rhombohedral ordered In0.5Ga0.5P0.5As0.5 (R3m, no. 160), (11-20) surface plane, 6.2 Å thick film by DFT (PBE) → E_surf 0.5 J/m2
L12 Ag3Au (Pm-3m, no. 221), (1 1 1) surface plane, 7.2 Å thick film by PET-OMAD-S (machine-learned potential) → E_surf 1.0 J/m2
orthorhombic TiSi (titanium monosilicide) (Cmmm, no. 65), (0 1 0) surface plane, 10.5 Å thick film by AM05 (remark: doubtful: it includes the strain energy of another functional's geometry) → E_surf 1.5 J/m2
monoclinic ordered RuGe0.5Si0.5 (P21, no. 4), (1 0 0) surface plane, 4.8 Å thick film by PET-OMat-S (machine-learned potential) → E_surf 1.7 J/m2